Relaxed structures from a DFT study of an extra C atom in amorphous Ti42C17N41

They can include metastable forms, forms that only their symmetry keeps from distorting, and reference structures, such as a clean host or a free molecule. Many lattices were held, and may come from another functional. Learned potentials proposed many of the starting structures, and made any amorphous part.

A cell of the glass with one added C atom (21 C, 50 N and 50 Ti atoms), relaxed in r2SCAN:
121
Lattice="10.8793 0.173 -0.1257 0.1736 10.8803 -0.1732 -0.1271 -0.1739 11.0899" pbc="T T T"
C 9.859 4.504 -0.121
Ti 3.783 5.285 0.112
N 8.434 1.126 0.153
N 0.322 0.556 0.292
N 5.898 2.206 0.329
Ti 3.969 2.415 0.586
Ti 1.387 7.045 0.616
N 1.88 8.968 0.555
N 5.636 5.946 0.676
Ti 6.32 7.748 0.752
Ti 9.359 7.719 0.798
N 9.636 9.597 0.83
Ti 2.181 0.034 0.902
Ti 6.418 4.178 0.907
N 6.634 10.079 0.872
C 9.49 4.951 1.145
Ti 7.028 1.178 1.545
Ti 9.851 0.45 1.625
N 3.993 10.359 1.644
N 3.031 6.492 1.673
C 4.247 3.991 1.818
Ti 3.32 8.506 1.93
N 2.44 1.821 1.983
N 7.896 7.374 2.13
C 10.388 4.958 2.184
N 0.249 7.413 2.165
N 5.227 7.988 2.523
N 0.812 4.696 2.561
Ti 4.737 5.972 2.56
Ti 5.696 9.962 2.59
C 8.479 2.178 2.711
Ti 8.341 5.638 2.744
N 5.507 1.151 2.98
Ti 2.504 3.421 3.015
N 6.703 4.627 3.058
C 10.682 7.806 3.217
N 10.515 10.919 3.348
Ti 3.497 0.775 3.398
N 9.377 2.65 3.392
Ti 5.482 3.004 3.42
Ti 1.753 6.528 3.394
N 2.555 8.391 3.713
N 7.412 10.204 3.732
Ti 7.748 8.278 3.895
Ti 10.613 4.658 4.228
Ti 1.086 9.588 4.244
N 3.793 2.675 4.371
N 4.646 10.175 4.398
C 3.715 6.011 4.55
Ti 4.652 8.172 4.627
N 1.276 3.187 4.715
N 8.834 5.925 4.681
Ti 0.012 1.47 4.758
N 1.915 0.372 4.901
N 6.44 7.579 4.955
Ti 8.886 10.524 4.978
Ti 5.959 0.614 5.068
Ti 7.335 4.413 5.098
Ti 10.308 7.444 5.073
N 6.49 2.593 5.157
N 0.954 5.959 5.19
C 4.608 5.514 5.38
N 8.882 8.746 5.615
Ti 2.459 2.111 5.804
N 10.246 3.632 5.953
Ti 2.275 7.338 6.047
N 0.845 8.754 5.978
Ti 3.517 10.446 6.031
N 10.056 0.731 6.156
C 5.62 5.167 6.169
Ti 4.876 3.122 6.303
C 8.959 3.671 6.446
Ti 7.518 6.789 6.351
N 7.313 0.328 6.467
N 4.352 1.124 6.55
Ti 1.328 4.545 6.522
C 4.152 8.426 6.582
Ti 7.476 2.235 6.938
N 2.98 3.449 7.183
C 8.264 4.762 7.157
Ti 10.44 2.191 7.417
Ti 10.743 9.888 7.361
N 2.375 6.217 7.534
C 3.569 9.029 7.632
C 9.061 5.874 7.681
Ti 7.525 9.989 7.846
C 1.748 1.147 7.923
C 10.443 5.801 7.924
N 7.053 8.118 7.853
N 5.805 2.729 8.095
C 6.463 7.003 8.238
Ti 3.663 1.866 8.445
C 0.41 4.502 8.376
Ti 6.139 4.883 8.359
C 0.632 0.498 8.553
N 8.629 2.036 8.618
Ti 2.739 4.619 8.783
Ti 4.436 7.32 8.782
N 1.02 8.724 8.793
Ti 2.421 10.106 8.832
Ti 0.98 6.812 8.937
N 9.273 9.777 8.906
Ti 8.827 7.586 9.029
Ti 8.884 4.077 9.139
C 0.196 3.367 9.199
N 4.502 5.412 9.234
N 6.476 10.609 9.281
Ti 6.839 2.101 9.733
Ti 9.611 0.857 9.822
Ti 1.308 1.841 10.093
N 3.122 3.15 10.146
N 7.175 4.021 10.078
N 2.062 5.855 10.25
N 10.456 7.335 10.331
N 3.127 0.43 10.398
C 10.639 3.47 10.437
N 4.75 8.285 10.434
N 7.771 7.777 10.595
Ti 0.138 9.157 10.559
Ti 7.925 9.868 10.639
Ti 5.029 10.144 10.613

A cell of the glass after its guest was taken out (20 C, 50 N and 50 Ti atoms), relaxed in r2SCAN:
120
Lattice="10.8793 0.173 -0.1257 0.1736 10.8803 -0.1732 -0.1271 -0.1739 11.0899" pbc="T T T"
C 9.91 4.563 -0.077
N 8.439 1.137 0.138
Ti 3.757 5.275 0.11
N 0.302 0.549 0.266
N 5.916 2.269 0.302
N 1.902 8.967 0.421
Ti 1.39 7.038 0.54
Ti 3.974 2.431 0.591
N 5.61 5.952 0.681
Ti 6.293 7.747 0.773
Ti 9.328 7.712 0.813
N 9.634 9.596 0.818
Ti 2.173 0.03 0.882
Ti 6.429 4.216 0.916
N 6.626 10.126 0.885
C 9.518 5.031 1.173
Ti 7.011 1.221 1.516
Ti 9.853 0.452 1.607
N 3.02 6.492 1.631
N 3.99 10.373 1.623
C 4.25 3.997 1.83
Ti 3.337 8.505 1.849
N 2.438 1.824 1.977
N 0.294 7.428 2.099
C 10.412 4.989 2.212
N 7.882 7.375 2.152
N 5.236 8 2.54
N 0.832 4.689 2.57
Ti 4.704 5.972 2.56
Ti 5.676 9.996 2.588
C 8.487 2.186 2.683
Ti 8.358 5.657 2.774
N 5.514 1.17 2.969
Ti 2.505 3.416 3.033
N 6.725 4.633 3.073
C 10.719 7.815 3.147
N 9.401 2.638 3.346
Ti 3.487 0.775 3.391
Ti 5.498 3.015 3.434
Ti 1.769 6.553 3.375
N 10.503 10.917 3.352
N 2.559 8.421 3.623
N 7.389 10.22 3.751
Ti 7.648 8.284 3.903
Ti 10.652 4.684 4.245
Ti 1.096 9.598 4.202
N 3.814 2.652 4.385
N 4.635 10.188 4.413
C 3.702 6.002 4.559
Ti 4.618 8.174 4.613
N 1.295 3.173 4.722
N 8.838 5.96 4.69
Ti -0.015 1.491 4.759
N 1.912 0.363 4.908
Ti 8.897 10.523 4.948
Ti 10.308 7.465 4.99
N 6.398 7.57 5.024
Ti 5.953 0.612 5.089
Ti 7.343 4.462 5.137
N 6.524 2.609 5.178
N 0.922 5.966 5.21
C 4.596 5.5 5.394
N 8.853 8.724 5.561
Ti 2.49 2.088 5.798
N 10.259 3.681 5.934
N 0.808 8.758 5.922
N 9.926 0.883 6.123
Ti 2.213 7.312 6.106
Ti 3.502 10.424 6.057
C 5.601 5.149 6.189
Ti 4.943 3.092 6.367
Ti 7.644 6.868 6.362
N 7.307 0.31 6.462
C 8.995 3.772 6.463
Ti 1.355 4.468 6.526
N 4.374 1.089 6.601
C 4.09 8.395 6.558
Ti 7.604 2.208 6.911
N 3.039 3.399 7.188
C 8.411 4.911 7.193
Ti 10.526 2.28 7.447
Ti 10.751 9.75 7.409
N 2.234 6.148 7.551
C 3.505 8.96 7.632
N 7.042 8.183 7.834
C 1.742 1.081 7.946
C 9.106 6.003 7.852
Ti 7.497 10.038 7.877
N 5.912 2.759 8.08
C 6.461 7.059 8.211
C 0.55 4.265 8.34
Ti 6.222 4.95 8.355
C 0.621 0.408 8.536
Ti 3.627 1.762 8.479
N 8.664 2.099 8.629
Ti 2.842 4.609 8.745
N 0.924 8.526 8.719
Ti 4.469 7.354 8.81
Ti 0.651 6.382 8.907
N 9.247 9.792 8.914
Ti 2.365 9.953 8.874
Ti 8.734 7.602 9.036
Ti 9.012 4.177 9.152
N 4.532 5.451 9.232
C 0.176 3.308 9.269
N 6.439 10.62 9.301
Ti 6.914 2.21 9.725
Ti 9.61 0.843 9.786
Ti 1.317 1.745 10.11
N 3.121 3.146 10.147
N 7.22 4.096 10.083
N 1.963 5.763 10.2
N 10.409 7.297 10.316
N 3.123 0.426 10.368
C 10.695 3.528 10.514
N 4.726 8.289 10.478
Ti 0.091 9.118 10.507
Ti 5.009 10.16 10.631
N 7.727 7.807 10.653
Ti 7.906 9.879 10.668

A cell of the glass after its guest was taken out (20 C, 50 N and 50 Ti atoms), relaxed in r2SCAN:
120
Lattice="10.8793 0.173 -0.1257 0.1736 10.8803 -0.1732 -0.1271 -0.1739 11.0899" pbc="T T T"
C 9.812 4.539 -0.084
Ti 3.76 5.28 0.118
N 0.305 0.531 0.239
N 8.442 1.091 0.156
N 5.892 2.219 0.312
Ti 1.374 6.973 0.539
N 1.865 8.92 0.519
Ti 3.952 2.411 0.577
N 5.615 5.935 0.686
Ti 2.341 10.892 0.713
Ti 6.304 7.735 0.796
Ti 9.302 7.698 0.846
N 9.634 9.582 0.848
Ti 6.428 4.186 0.899
N 6.615 10.092 0.911
C 9.426 5.028 1.161
Ti 6.985 1.208 1.542
Ti 9.85 0.459 1.574
N 3.029 6.478 1.635
N 4.01 10.348 1.613
C 4.212 3.975 1.818
Ti 3.326 8.488 1.855
N 2.421 1.777 1.968
C 10.36 4.981 2.175
N 0.234 7.362 2.164
N 7.882 7.392 2.214
N 0.783 4.666 2.492
Ti 4.74 5.954 2.575
N 5.237 7.957 2.591
Ti 5.699 9.928 2.63
C 8.466 2.227 2.654
Ti 8.301 5.645 2.793
N 5.495 1.148 2.976
Ti 2.464 3.382 3.001
N 6.639 4.667 3.092
C 10.677 7.774 3.191
N 9.39 2.67 3.309
Ti 1.809 6.56 3.342
N 10.485 10.959 3.34
Ti 3.498 0.741 3.391
Ti 5.439 2.996 3.433
N 2.485 8.448 3.579
N 7.365 10.196 3.753
Ti 7.859 8.281 4.009
Ti 10.658 4.723 4.205
Ti 1.067 9.604 4.228
N 3.767 2.642 4.362
N 4.655 10.125 4.427
C 3.733 6.123 4.532
Ti 10.845 1.735 4.598
N 1.278 3.187 4.684
N 8.845 5.971 4.704
Ti 4.865 8.1 4.703
Ti 8.896 10.709 4.848
N 1.892 0.351 4.897
Ti 5.92 0.585 5.133
Ti 7.216 4.479 5.134
N 1.009 5.938 5.13
N 6.481 2.602 5.184
Ti 10.369 7.414 5.238
N 6.625 7.57 5.175
C 4.553 5.528 5.385
N 9.162 8.987 5.43
Ti 2.434 2.073 5.807
N 10.234 3.771 5.914
N 9.775 1.109 6.046
Ti 2.326 7.253 6.031
N 1.004 8.751 5.965
Ti 3.466 10.359 6.014
C 5.452 5.064 6.213
Ti 4.873 3.025 6.39
C 8.99 3.768 6.445
N 7.23 0.293 6.493
Ti 1.31 4.488 6.544
N 4.292 1.061 6.556
Ti 7.975 6.758 6.57
C 4.176 8.366 6.634
Ti 7.642 2.242 6.88
N 2.97 3.395 7.196
C 8.111 4.617 7.176
Ti 10.544 2.325 7.431
C 9.886 7.227 7.384
Ti 10.657 9.357 7.374
N 2.22 6.137 7.513
C 3.568 8.978 7.66
C 1.652 1.104 7.923
N 7.048 8.18 7.871
Ti 7.455 10.046 7.895
N 5.803 2.693 8.098
C 6.65 6.974 8.223
C 0.434 4.303 8.345
Ti 6.294 4.857 8.257
C 0.537 0.414 8.487
Ti 3.587 1.76 8.484
N 8.638 2.073 8.653
Ti 2.831 4.664 8.756
Ti 0.626 6.558 8.798
Ti 4.628 7.34 8.795
N 1.025 8.551 8.815
Ti 2.328 10.027 8.809
N 9.226 9.765 8.985
Ti 8.925 4.053 9.115
Ti 8.805 7.754 9.066
N 4.524 5.472 9.211
C 0.154 3.336 9.285
N 6.423 10.639 9.338
Ti 9.608 0.767 9.728
Ti 6.825 2.125 9.708
Ti 1.303 1.753 10.102
N 3.093 3.133 10.142
N 7.178 4.016 10.074
N 1.974 5.754 10.208
N 3.084 0.404 10.35
N 10.383 7.241 10.326
C 10.644 3.573 10.506
N 4.77 8.266 10.497
Ti 0.108 9.089 10.566
N 7.724 7.787 10.685
Ti 7.889 9.87 10.71
Ti 4.982 10.133 10.665

A cell of the glass with one added C atom (21 C, 50 N and 50 Ti atoms), relaxed in r2SCAN:
121
Lattice="10.8793 0.173 -0.1257 0.1736 10.8803 -0.1732 -0.1271 -0.1739 11.0899" pbc="T T T"
C 9.867 4.526 -0.052
N 8.431 1.062 0.096
N 0.337 0.479 0.217
N 5.774 2.063 0.17
Ti 3.755 5.276 0.17
Ti 3.888 2.354 0.567
Ti 6.346 3.972 0.623
Ti 1.349 6.951 0.593
N 1.865 8.891 0.603
Ti 2.363 10.853 0.741
N 5.687 5.872 0.755
Ti 6.312 7.662 0.793
Ti 9.328 7.653 0.883
N 9.636 9.584 0.859
N 6.628 10.143 0.891
C 9.672 5.048 1.196
Ti 9.866 0.551 1.53
Ti 7.013 1.294 1.518
N 3.021 6.461 1.673
N 4.03 10.316 1.656
C 4.219 3.927 1.839
N 7.681 3.3 1.88
Ti 3.352 8.446 1.913
N 2.432 1.739 2.002
C 10.451 4.32 2.247
N 0.198 7.318 2.223
N 7.903 7.295 2.227
C 8.686 2.557 2.322
Ti 4.812 5.901 2.614
N 5.269 7.939 2.582
C 10.012 2.931 2.665
N 0.859 4.625 2.714
Ti 8.201 5.499 2.722
Ti 5.798 9.914 2.652
N 5.581 1.168 3.006
Ti 2.519 3.364 3.018
N 10.561 10.868 3.226
C 10.669 7.773 3.265
Ti 3.558 0.711 3.375
Ti 1.747 6.451 3.361
Ti 5.472 3.067 3.452
N 6.384 4.948 3.472
N 2.527 8.405 3.619
N 7.47 10.17 3.744
Ti 7.985 8.208 4.015
Ti 1.106 9.541 4.199
Ti 10.646 4.771 4.342
Ti 0.042 1.491 4.359
N 3.806 2.669 4.398
N 4.736 10.098 4.421
N 8.868 5.93 4.571
C 3.723 6.138 4.564
Ti 4.926 8.076 4.719
N 1.96 0.346 4.838
N 1.201 3.126 4.863
Ti 8.893 10.719 4.928
Ti 5.944 0.613 5.11
N 6.543 2.732 5.175
Ti 7.094 4.666 5.244
N 1.057 5.963 5.216
N 6.703 7.507 5.177
Ti 10.44 7.483 5.278
C 4.472 5.563 5.489
N 9.157 9.001 5.61
N 9.742 1.438 5.683
Ti 2.462 2.08 5.766
N 1.046 8.79 5.978
Ti 3.512 10.347 5.975
Ti 2.381 7.275 6.061
N 10.258 4.094 6.173
Ti 4.893 3.037 6.395
C 5.313 5.094 6.365
N 7.284 0.351 6.47
N 4.317 1.041 6.536
Ti 1.336 4.54 6.603
Ti 8.008 6.872 6.615
C 9.053 3.964 6.696
C 4.246 8.389 6.654
Ti 7.619 2.305 6.842
N 2.977 3.374 7.212
Ti 10.409 2.316 7.333
C 8.032 4.737 7.264
C 9.938 7.195 7.448
Ti 10.683 9.319 7.425
N 2.336 6.182 7.581
C 3.607 9.013 7.656
C 1.647 1.086 7.923
N 7.07 8.201 7.918
Ti 7.554 10.043 7.861
N 5.8 2.622 8.065
C 6.588 7.025 8.233
Ti 6.235 4.898 8.315
C 0.49 0.414 8.381
Ti 3.552 1.762 8.423
C 0.539 4.379 8.452
N 8.643 2.006 8.557
Ti 2.841 4.638 8.803
Ti 4.532 7.32 8.813
Ti 2.341 10.062 8.781
Ti 0.691 6.594 8.854
N 1.087 8.558 8.859
N 9.275 9.733 9.016
Ti 8.853 4.006 9.147
Ti 8.853 7.724 9.115
C 0.128 3.362 9.237
N 4.522 5.456 9.331
N 6.468 10.632 9.286
Ti 6.818 1.897 9.594
Ti 9.641 0.769 9.693
N 7.123 3.911 10.017
Ti 1.23 1.783 10.101
N 3.036 3.092 10.15
N 1.986 5.745 10.268
N 3.062 0.349 10.38
N 10.414 7.249 10.36
C 10.547 3.363 10.461
N 4.795 8.267 10.491
Ti 0.124 9.087 10.608
Ti 5.023 10.142 10.626
N 7.739 7.759 10.715
Ti 7.942 9.835 10.741

A cell of the glass with one added C atom (21 C, 50 N and 50 Ti atoms), relaxed in r2SCAN:
121
Lattice="10.9506 0.1776 0.0427 0.1774 10.6365 -0.1664 0.0452 -0.1648 11.0493" pbc="T T T"
Ti 6.323 2.057 0.259
N 10.565 0.695 0.492
N 2.458 0.872 0.571
N 6.756 6.122 0.644
N 0.484 8.415 0.686
N 8.615 8.995 0.677
Ti 4.245 10.107 0.712
N 4.251 4.135 0.905
Ti 7.938 4.475 0.952
N 5.872 8.804 1.114
Ti 9.152 2.03 1.186
N 1.185 5.879 1.221
Ti 3.747 2.271 1.339
Ti 0.954 1.778 1.555
N 4.015 6.769 1.622
Ti 10.063 9.899 1.57
N 5.254 0.935 1.715
Ti 10.687 4.675 1.658
N 7.114 2.794 1.871
Ti 2.84 5.005 1.916
Ti 7.674 7.476 1.895
Ti 7.185 10.292 1.996
Ti 5.499 5.487 2.054
N 9.231 6.251 2.138
Ti 11.063 7.319 2.37
N 3.573 9.798 2.491
N 8.794 0.641 2.636
C 2.442 3.009 2.709
N 9.249 3.571 2.655
C 6.72 3.804 2.733
Ti 4.709 8.173 2.827
C 1.265 3.775 2.881
N 6.551 6.574 3.311
N 7.603 8.98 3.349
N 10.636 9.061 3.343
Ti 1.801 9.3 3.315
N 0.594 1.019 3.381
C 3.324 2.269 3.538
Ti 4.44 0.634 3.587
N 3.99 4.994 3.593
Ti 8.189 5.142 3.565
Ti 7.836 2.032 3.731
C 0.664 4.787 3.743
C 1.768 7.278 3.787
Ti 10.542 3.144 4.085
C 6.645 9.585 4.127
C 6.551 0.373 4.234
Ti 5.071 3.444 4.229
C 0.935 6.171 4.188
C 3.079 7.791 4.153
Ti 10.126 0.121 4.494
C 5.996 1.583 4.688
N 5.599 8.836 4.678
Ti 1.899 1.185 4.964
Ti 3.208 5.972 4.995
N 9.245 1.883 5.101
N 1.346 9.982 5.121
Ti 6.44 6.909 5.275
Ti 0.32 8.093 5.333
C 9.042 4.698 5.515
N 3.676 0.407 5.648
C 7.68 5.147 5.568
Ti 3.83 9.134 5.706
C 0.855 2.733 5.816
Ti 11.037 5.19 5.913
N 4.867 3.634 6.124
N 4.768 6.395 6.077
N 10.066 9.77 6.162
Ti 4.986 1.673 6.487
N 2.083 5.22 6.736
N 0.766 1.688 6.814
N 10.432 7.052 6.779
Ti 9.775 2.682 6.852
N 7.391 7.8 6.852
N 1.904 8.396 7.008
Ti 6.677 3.974 7.102
Ti 8.642 6.139 7.146
Ti 0.836 10.23 7.167
N 6.527 0.817 7.44
Ti 3.908 4.73 7.448
Ti 9.316 8.696 7.528
N 4.653 8.938 7.49
C 6.83 2.067 7.619
Ti 1.475 3.392 7.69
Ti 6.554 9.602 7.735
N 10.707 4.386 7.792
Ti 1.326 6.713 7.82
Ti 5.31 7.036 7.881
N 8.231 4.5 8.33
N 9.533 1.573 8.501
N 3.27 3.193 8.463
N 5.565 5.022 8.48
Ti 3.097 8.795 8.57
C 3.428 6.652 8.928
N 8.142 9.614 8.853
N 1.886 -0.097 8.981
N 10.738 9.245 8.993
N 8.869 6.755 9.274
Ti 8.221 2.798 9.358
Ti 10.03 5.144 9.401
N 6.22 7.49 9.529
N 0.522 6.344 9.613
Ti 9.383 0.22 9.746
Ti 2.491 1.644 9.695
Ti 7.107 5.681 9.672
C 5.623 10.177 9.715
C 4.906 0.702 9.916
Ti 4.695 3.935 10.007
N 3.483 5.811 10.021
N 1.012 2.679 10.151
Ti 10.136 7.953 10.231
C 4.519 1.915 10.262
Ti 7.083 8.888 10.407
N 6.716 3.646 10.484
N 3.111 8.607 10.666
Ti 1.475 9.904 10.667
N 7.992 1.142 10.752
C 9.646 3.697 10.855
Ti 1.88 6.886 10.882
Ti 4.687 7.332 10.875
C 11.021 3.273 11.027

A cell of the glass after its guest was taken out (20 C, 50 N and 50 Ti atoms), relaxed in r2SCAN:
120
Lattice="10.9506 0.1776 0.0427 0.1774 10.6365 -0.1664 0.0452 -0.1648 11.0493" pbc="T T T"
N 1.423 3.142 0.196
Ti 6.285 2.122 0.264
N 10.574 0.733 0.479
N 8.611 9.023 0.642
N 2.467 0.728 0.671
N 6.769 6.098 0.657
N 0.476 8.419 0.663
Ti 4.271 10.111 0.71
N 4.398 4.091 0.956
Ti 7.993 4.521 0.983
N 5.889 8.783 1.113
Ti 9.135 2.043 1.183
N 1.205 5.897 1.201
Ti 3.697 2.254 1.348
Ti 10.923 4.501 1.326
Ti 1.008 1.715 1.543
Ti 10.062 9.892 1.542
N 4.037 6.742 1.638
N 5.268 0.934 1.716
Ti 2.864 4.948 1.816
N 7.142 2.823 1.877
Ti 7.657 7.479 1.88
Ti 7.173 10.293 1.972
Ti 5.498 5.463 2.068
N 9.219 6.269 2.064
Ti 10.987 7.23 2.34
N 9.314 3.647 2.535
N 3.595 9.771 2.515
N 8.803 0.645 2.617
C 2.462 2.981 2.779
C 6.77 3.794 2.791
Ti 4.697 8.165 2.839
C 1.321 3.801 2.869
N 6.606 6.568 3.322
N 7.606 8.981 3.331
N 10.628 9.033 3.307
Ti 1.8 9.222 3.282
N 0.563 1.02 3.413
Ti 4.464 0.616 3.585
C 3.363 2.264 3.57
N 4.003 4.955 3.559
Ti 8.218 5.164 3.577
Ti 7.821 2.01 3.727
C 0.684 4.771 3.737
C 1.743 7.26 3.82
Ti 10.548 3.107 3.966
C 0.876 6.161 4.125
C 3.074 7.739 4.144
C 6.644 9.571 4.112
C 6.561 0.362 4.23
Ti 5.086 3.436 4.256
Ti 10.118 0.102 4.47
C 6.003 1.565 4.705
N 5.596 8.827 4.671
Ti 1.892 1.131 4.957
Ti 3.227 5.926 4.974
N 9.242 1.895 5.053
N 1.369 9.925 5.076
Ti 6.418 6.891 5.268
Ti 0.297 8.098 5.329
C 9.011 4.716 5.528
C 7.64 5.124 5.576
N 3.673 0.387 5.656
C 0.83 2.724 5.68
Ti 3.796 9.127 5.702
Ti 10.972 5.18 5.867
N 4.751 6.372 6.091
N 10.054 9.789 6.136
N 4.813 3.59 6.171
Ti 5.008 1.636 6.473
N 2.08 5.23 6.616
N 0.784 1.656 6.691
Ti 9.819 2.64 6.824
N 10.402 7.038 6.779
N 7.35 7.808 6.847
N 1.879 8.428 7.045
Ti 6.657 3.967 7.134
Ti 8.593 6.173 7.151
Ti 0.81 10.265 7.224
N 6.562 0.807 7.445
Ti 1.551 3.415 7.461
Ti 3.884 4.771 7.468
Ti 9.296 8.719 7.499
N 4.63 8.943 7.487
C 6.832 2.057 7.615
Ti 6.536 9.602 7.718
N 10.794 4.253 7.799
Ti 1.36 6.696 7.792
Ti 5.298 7.042 7.877
N 8.255 4.513 8.307
N 9.582 1.544 8.473
N 5.552 5.014 8.511
Ti 3.082 8.853 8.572
N 3.091 3.384 8.658
N 8.121 9.616 8.846
C 3.369 6.637 8.921
N 1.816 0.016 9.036
N 10.698 9.251 8.954
Ti 10.024 5.11 9.35
N 8.829 6.777 9.278
Ti 8.264 2.842 9.413
N 0.493 6.349 9.579
N 6.184 7.45 9.553
Ti 9.358 0.23 9.735
Ti 7.105 5.655 9.677
C 5.616 10.185 9.714
C 4.872 0.695 9.929
Ti 2.352 1.923 9.918
Ti 4.627 3.954 10.015
N 3.493 5.867 10.084
Ti 10.099 7.956 10.193
C 4.43 1.898 10.254
Ti 7.069 8.872 10.379
N 6.727 3.654 10.459
N 7.978 1.2 10.745
N 3.114 8.605 10.651
Ti 1.498 9.927 10.651
C 9.579 3.793 10.8
Ti 1.833 6.897 10.842
Ti 4.669 7.33 10.896

A cell of the glass after its guest was taken out (20 C, 50 N and 50 Ti atoms), relaxed in r2SCAN:
120
Lattice="10.9506 0.1776 0.0427 0.1774 10.6365 -0.1664 0.0452 -0.1648 11.0493" pbc="T T T"
N 1.417 3.135 0.195
Ti 6.285 2.118 0.266
N 10.573 0.729 0.478
N 0.469 8.414 0.648
N 8.603 9.021 0.649
N 2.465 0.726 0.676
N 6.763 6.098 0.657
Ti 4.274 10.11 0.712
N 4.389 4.089 0.957
Ti 7.99 4.52 0.984
N 5.888 8.783 1.115
Ti 9.134 2.039 1.186
N 1.201 5.891 1.193
Ti 10.916 4.498 1.33
Ti 3.695 2.252 1.351
Ti 1.005 1.717 1.543
Ti 10.067 9.88 1.535
N 4.037 6.738 1.641
N 5.269 0.934 1.72
Ti 2.86 4.949 1.819
N 7.14 2.82 1.877
Ti 7.653 7.479 1.879
Ti 7.18 10.287 1.983
Ti 5.493 5.463 2.068
N 9.215 6.265 2.066
Ti 10.981 7.227 2.333
N 9.309 3.646 2.536
N 3.598 9.773 2.52
N 8.811 0.638 2.632
C 2.458 2.976 2.782
C 6.765 3.79 2.791
C 1.317 3.797 2.871
Ti 4.693 8.168 2.853
N 6.604 6.563 3.322
N 7.601 8.977 3.344
N 10.638 9.025 3.312
Ti 1.808 9.217 3.281
N 0.559 1.008 3.425
Ti 4.467 0.617 3.589
C 3.364 2.262 3.57
N 4.003 4.947 3.559
Ti 8.207 5.164 3.577
Ti 7.814 2.01 3.728
C 0.68 4.772 3.734
C 1.752 7.251 3.813
Ti 10.54 3.124 3.974
C 0.873 6.162 4.115
C 3.083 7.722 4.137
C 6.633 9.567 4.122
C 6.558 0.359 4.239
Ti 5.089 3.434 4.259
Ti 10.086 0.13 4.425
C 6.003 1.564 4.71
N 5.581 8.823 4.671
Ti 1.899 1.132 4.958
Ti 3.237 5.921 4.977
N 9.233 1.91 5.058
N 1.448 9.893 5.095
Ti 6.414 6.905 5.265
Ti 0.266 8.101 5.277
C 9.019 4.726 5.523
C 7.645 5.121 5.577
N 3.675 0.408 5.669
C 0.837 2.722 5.681
Ti 3.716 9.15 5.72
Ti 10.975 5.184 5.868
N 4.762 6.361 6.094
N 10.068 9.803 6.11
N 4.814 3.592 6.173
Ti 5.011 1.642 6.482
N 2.08 5.237 6.62
N 0.784 1.651 6.689
Ti 9.825 2.638 6.826
N 10.406 7.051 6.765
N 7.358 7.814 6.842
Ti 6.657 3.972 7.137
Ti 8.599 6.177 7.148
N 1.916 8.433 7.056
Ti 0.828 10.249 7.211
N 6.565 0.812 7.456
Ti 1.552 3.416 7.46
Ti 3.885 4.772 7.472
Ti 9.301 8.737 7.474
N 4.631 8.941 7.476
C 6.831 2.063 7.625
Ti 6.536 9.604 7.715
N 10.793 4.255 7.795
Ti 1.365 6.71 7.788
Ti 5.302 7.043 7.877
N 8.257 4.512 8.306
N 9.576 1.55 8.476
N 5.552 5.016 8.515
Ti 3.106 8.858 8.591
N 3.091 3.382 8.659
N 8.127 9.607 8.847
C 3.375 6.641 8.926
N 10.701 9.254 8.925
N 1.821 0.013 9.038
N 8.832 6.766 9.278
Ti 8.261 2.844 9.415
Ti 10.027 5.107 9.351
N 0.495 6.356 9.566
N 6.189 7.454 9.554
Ti 9.358 0.233 9.732
Ti 7.107 5.656 9.678
C 5.604 10.183 9.707
C 4.865 0.695 9.928
Ti 2.35 1.921 9.918
Ti 4.627 3.953 10.017
N 3.495 5.865 10.084
Ti 10.096 7.961 10.171
C 4.428 1.897 10.259
Ti 7.064 8.883 10.379
N 6.724 3.652 10.462
N 7.976 1.194 10.747
N 3.118 8.602 10.664
Ti 1.498 9.927 10.654
C 9.577 3.791 10.803
Ti 1.831 6.897 10.839
Ti 4.675 7.324 10.903
